Computed values

Task: estimate the PBEsol on r2SCAN geometries result for an interstitial Sr atom in fluorinated silicate glass (SiOF) containing 7% F (averaged over cells with only the lowest-energy site of each counted) (remark: not checked against measurements; the glass is a bond-switching model).
Answer: transition level above valence band (+2/0) 3.69 eV

Q: What does rev-vdW-DF2 give for isolated Y atom on defective free-standing ML 1H-TaS2 (one V_S, upper S sublayer) (at the top of the penetration barrier)?
A: The height above the sheet's mid-plane is -0.08 Å, the Bader charge of Y is 1.70 e, the Hirshfeld moment of Y is 0.00 μB, the net spin moment is 0 μB, the shortest Y-S distance is 2.53 Å and the shortest Y-Ta distance is 3.18 Å.

Task: estimate the LDA result for a parallel bilayer of CdI2-type CaCl2 on InSe sliding from AbbA BcA to AbbA CaB stacking (stacking sequence read from the bottom up, capital letters denote anions, lattice-matched by strain) (remark: not checked against measurements; the LDA lacks long-range dispersion).
Answer: interlayer binding energy (in AbbA CaB stacking) 7.92 meV/Å²

Task: estimate the DD-PBE0 result for a-In-Zn-O (In:Zn = 1:1) containing an F_i defect (averaged over sites, EF = CBM, ½F2 reference) (remark: a learned potential made the glass; not checked against measurements).
Answer: formation energy (charge -1) -3.10 eV

Task: estimate the r2SCAN + Boltzmann transport with a constant mean free path result for As1 Pd5 (C2/m) (relaxed using the r2SCAN functional, a the shortest axis and c the longest) (remark: this method missed its lab check; the bands' parts of the mean Hall coefficient nearly cancel, so unequal scattering could change even its sign).
Answer: apparent carrier density from the size of the mean Hall coefficient at 295 K 10.3 ×10²² cm⁻³ and Hall mobility at 295 K per nm of mean free path 0.387 cm²/(V s)

Task: estimate the r2SCAN+rVV10 result for single Ni atom on freestanding monolayer 1H-WS2 with a V_W defect (at the top of the penetration barrier).
Answer: distance from the sheet's mid-plane 0.00 Å, Bader charge of Ni 0.58 e, Hirshfeld moment of Ni 0.00 μB, net spin moment 0 μB, shortest Ni-S distance 2.21 Å and shortest Ni-W distance 2.74 Å

Q: What does PBEsol on r2SCAN+rVV10 geometries give for the Sr2TiO4 member of the Ruddlesden-Popper homologous series ((001) film clamped to the lattice of SrVO3, space group I4/mmm, the ideal Ruddlesden-Popper cell's axes a ≤ b) (remark: this method missed its lab check)?
A: The optical permittivity along a is 5.19, the optical permittivity along b is 5.19 and the optical permittivity along c is 4.79.

Q: What does r2SCAN on r2SCAN+rVV10 geometries give for a free-standing (011) film of 4 cation layers cut from polar orthorhombic (Pmn21) HfO2 (indexed on a 3.4 × 5.1 × 3.8 Å cell, bare, faces named by its polarization as cut) (remark: not checked against measurements; the film left that phase as it relaxed, and what it became depends on the search)?
A: The excess energy per surface area (mean of both faces, relative to the crystal) is 0.987 J/m², the energy relative to the bulk monoclinic (P21/c) phase is 459.5 meV per cation and the vacuum level at the polarization's positive face minus that at its negative face is 0.00 eV.

Task: estimate the HSE06+rVV10 on r2SCAN+rVV10 geometries result for single In atom on freestanding 1H-MoSe2 monolayer with two adjacent Se column vacancies (four Se atoms missing) (remark: not checked against measurements; leaving the opening costs more).
Answer: barrier to pass through the sheet from where it lands 0.36 eV

Task: estimate the PBEsol on HSE06 geometries result for an Al interstitial in AlN (aluminum nitride) (charge 0, spin 1/2, about Cs symmetry, nucleus: Al with 3 N at 1.89 to 1.94 Å and 1 Al at 2.30 Å, with the most spin) (remark: the isotropic part lacks core polarization).
Answer: isotropic ²⁷Al hyperfine coupling a 141 MHz and axial ²⁷Al hyperfine coupling b (A∥ = a + 2b) 12.0 MHz

Task: estimate the r2SCAN-D4//ωB97X-D3(BJ) result for the unimolecular decomposition of InCl3(OH2)(g) to InCl2(OH2)(g) and Cl(g) (remark: not checked against measurements).
Answer: bond dissociation energy at 0 K 3.77 eV

Q: What does BEEF-vdW on rev-vdW-DF2 geometries give for an ordered monolayer of the thiol C11H22S (R-SH → RS* + ½ H2, R = undec-10-enyl) on clean Ru(0001) (4.54 × 10¹⁴ molecules/cm², 2 per cell) (remark: this kind of calculation missed its lab check; such changes were mostly too negative)?
A: The change in work function on coating is -1.49 eV.

Q: What does HSE06 give for polar o-HfO2 with 6.25% of the cations replaced by Er and 1.56% of the O sites left vacant as compensation (σ = 0, single SQS configuration, Hf30Er2O63) (remark: not checked against measurements)?
A: The lattice constant a is 5.258 Å, the lattice constant b is 5.049 Å and the lattice constant c is 5.089 Å.

Task: estimate the r2SCAN result for face-centred cubic rhodium (111) surface beneath a thin melt-quenched tantalum layer (26 atoms/nm² layer, averaged over 2 samples, 100 Å² surface cell) (remark: not checked against measurements; a learned potential made the layer; so thin a layer can crystallize, which makes the result depend on the cell; the samples are probably one ordered structure).
Answer: fraction of reflected electrons that keep their in-plane wavevector 0.46 and fraction of electrons reflected into another band 0.49

Q: What does r2SCAN give for wurtzite-type AlN with magnesium substituted on 12.5% and tungsten on 4.17% of the cation sites (σ = 0, monodomain, single SQS configuration, Al40Mg6W2N48) (remark: not checked against measurements)?
A: The piezoelectric constant e33 is 1.78 C/m², the piezoelectric constant e31 is -0.57 C/m², the piezoelectric constant e15 is -0.26 C/m² and the piezoelectric constant e31,f of a clamped film is -1.22 C/m².

Q: What does HISS give for N_O in amorphous In-Ga-Zn-O (In:Ga:Zn = 10:1:1) (O site originally coordinated by Ga (1.84 Å) and two In (2.04 and 2.14 Å)) (remark: a learned potential made the glass; not checked against measurements, and a related check on crystals missed; a single hole may be bound too weakly; one site in one model)?
A: The effective correlation energy U is 0.14 eV.

Q: What does scalar-relativistic PBE0 give for a two-atom system of uncharged Te and Tl in free space (lowest-energy electronic solution found, vs. two non-interacting atoms) (remark: not checked against measurements; lacks spin-orbit coupling, which matters here)?
A: The interaction energy (2 Å apart) is 2.750 eV, the interaction energy (2.2 Å apart) is -0.584 eV and the interaction energy (2.4 Å apart) is -1.933 eV.

Task: estimate the ωB97M-V//ωB97X-D3(BJ) result for RuBr⁺ formation from gas-phase RuClBr (e⁻ + RuClBr → RuBr⁺ + Cl + 2e⁻) (remark: not checked against measurements).
Answer: thermochemical threshold energy at 0 K 11.96 eV

Task: estimate the PBEsol at r2SCAN's lattice result for Cl at the C position complexed with a C-on-Si antisite in 4H-silicon carbide (4H polytype, charge +3, Cs symmetry, local vibrational mode: the 2nd highest of 4) (remark: may lie within the host's longitudinal optical band).
Answer: harmonic wavenumber 1007 cm-1

Task: estimate the scalar-relativistic PBE0 result for a two-atom system of uncharged Ti and Sn in free space (spin treatment: unrestricted, state: lowest found) (remark: unlike r2SCAN's).
Answer: net number of unpaired spins (2 Å apart) 2

Task: estimate the DD-PBE0 on r2SCAN geometries result for an extra Ru atom in borosilicate glass with four B to 15 Si (q = +3, EF = Eg/2 above the VBM, average of the lowest-energy sites of all cells) (remark: not checked against measurements; the glass is a bond-switching model).
Answer: solution energy (against a free Ru atom) 3.91 eV

Task: estimate the r2SCAN result for As-substituted Si3Ge (P-4m2, 4.17% of the Si sublattice, dopant concentration 1.5×10²¹ cm⁻³) (ordered alloy, periodic array of neutral dopants, site beside 2 Si and 2 Ge, at the undoped r2SCAN lattice, site symmetry mm2, no spin-orbit coupling) (remark: not checked against measurements; another form is close in energy, and other methods may prefer it).
Answer: number of free electrons per dopant 1

Q: What does HSE06 give for a complex of added F and an As dangling bond (back bonds to two Ga and one In) in the vicinity of the Al2O3–In0.5Ga0.5As(110) interface (1.0-Å depth in In0.5Ga0.5As relative to interface 2, where the lower (110) face of In0.5Ga0.5As meets Al2O3) (remark: one site in one model; the site was built around H, so may be tight; a lower structure may be missing; the passivant doesn't stay bonded at the defect; the defect moves or rebonds away from this site; not checked against measurements)?
A: The binding energy (positive if bound) relative to a free F atom (Fermi level at the CBM of In0.5Ga0.5As) is 3.28 eV.

Task: estimate the HSE06 result for polar orthorhombic (Pca21) ZrO2 with Ti on 18.8% of the cation sites (fully relaxed, one Zr26Ti6O64 special quasirandom structure (SQS), single-domain, x_1 along the long axis and x_3 along P, with P referenced to fluorite) (remark: not checked against measurements).
Answer: elastic constant C44 77 GPa, elastic constant C55 24 GPa and elastic constant C66 84 GPa